First-principles data

Within DFT (PBE), cubic Ca3PCl3 (strained +1.2% in shear between [110] and [001]) is found to have a computed E_g^dir of 2.066 eV.